r2SCAN run on TiV4Al in Cmmm finished: net magnetization = 0.00 μB/atom
r2SCAN run on Y₃RhPd₂In₃ in P6̄2m finished: incompressibility = 98 GPa